First-principles data

formula	space group	theory	density [g/cm³]	energy above competing phases [meV/atom]	cohesive energy [eV/atom]	states at Fermi level [per eV per atom]
Zr2Te5	Pmma	r2SCAN+rVV10	5.85	93	4.33	0.04